DFT results

PBEsol predicts that trigonal MgHg2Zn3S6 [P3m1, No. 156] (remark: without LO-TO splitting) has a highest optical phonon frequency at Γ of 380 1/cm. r2SCAN gives trigonal Ca2PH [P-3m1, No. 164] (remark: without LO-TO splitting) a highest optical phonon frequency at Γ of 564 1/cm. PET-MAD-S 1.6 (machine-learned potential) predicts that B4N2PAs [R3m] (remark: without LO-TO splitting) has a highest optical phonon frequency at Γ of 1116 1/cm. r2SCAN gives tetragonal BaMgSF2 [P4mm, No. 99] (remark: without LO-TO splitting) a highest optical phonon frequency at Γ of 322 1/cm.